DFT results

Ir1 Rh1 V1 Zn1 (F-43m) was studied in r²SCAN, where its avg. Bader vol. (V) equals 8.9 Å3, its avg. Bader vol. (Rh) equals 16.0 Å3, its avg. Bader vol. (Ir) equals 19.0 Å3 and its avg. Bader vol. (Zn) equals 10.1 Å3.

Within r²SCAN, Au1 Mg2 Pt9 (P4/mmm) is found to have an avg. Bader vol. (Mg) of 4.9 Å3, an avg. Bader vol. (Pt) of 17.7 Å3 and an avg. Bader vol. (Au) of 15.6 Å3.

Within r²SCAN, Cd1 F7 Rb1 Zr1 (Cmcm) is found to have an avg. Bader vol. (Rb) of 26.8 Å3, an avg. Bader vol. (Cd) of 13.6 Å3, an avg. Bader vol. (Zr) of 9.5 Å3 and an avg. Bader vol. (F) of 15.4 Å3.

K1 O6 Rb3 Rh2 (C2/m) was studied in r²SCAN, where its avg. Bader vol. (Rb) equals 27.8 Å3, its avg. Bader vol. (K) equals 19.2 Å3, its avg. Bader vol. (Rh) equals 22.7 Å3 and its avg. Bader vol. (O) equals 19.1 Å3.

InS (indium monosulfide) (R3m) was studied in r²SCAN, where its avg. Bader vol. (In) equals 21.7 Å3 and its avg. Bader vol. (S) equals 26.7 Å3.

Within r²SCAN, VFeCo2 (R-3m) is found to have an avg. Bader vol. (V) of 9.4 Å3, an avg. Bader vol. (Fe) of 11.9 Å3 and an avg. Bader vol. (Co) of 11.9 Å3.

Within r²SCAN, K3Au5Tl (Imma) is found to have an avg. Bader vol. (K) of 20.9 Å3, an avg. Bader vol. (Au) of 28.1 Å3 and an avg. Bader vol. (Tl) of 33.8 Å3.

Al4 Ba2 Ge1 Zn3 (P-4m2) was studied in r²SCAN, where its avg. Bader vol. (Ba) equals 26.1 Å3, its avg. Bader vol. (Zn) equals 23.9 Å3, its avg. Bader vol. (Al) equals 17.7 Å3 and its avg. Bader vol. (Ge) equals 29.2 Å3.

Within r2SCAN+rVV10, C2H4CdN8O2 (P-1) is found to have an avg. Bader vol. (Cd) of 15.4 Å3, an avg. Bader vol. (C) of 6.2 Å3, an avg. Bader vol. (O) of 17.5 Å3, an avg. Bader vol. (N) of 12.5 Å3 and an avg. Bader vol. (H) of 1.8 Å3.

Within r²SCAN, TiNb2Bi (Cmcm) is found to have an avg. Bader vol. (Ti) of 13.2 Å3, an avg. Bader vol. (Nb) of 18.4 Å3 and an avg. Bader vol. (Bi) of 30.3 Å3.

Within r2SCAN+rVV10, C16H13NO2S (Cc) is found to have an avg. Bader vol. (C) of 9.7 Å3, an avg. Bader vol. (H) of 6.2 Å3, an avg. Bader vol. (O) of 14.7 Å3, an avg. Bader vol. (N) of 22.1 Å3 and an avg. Bader vol. (S) of 26.3 Å3.

Within r²SCAN, rock-salt scandium phosphide is found to have an avg. Bader vol. (Sc) of 10.5 Å3 and an avg. Bader vol. (P) of 27.1 Å3.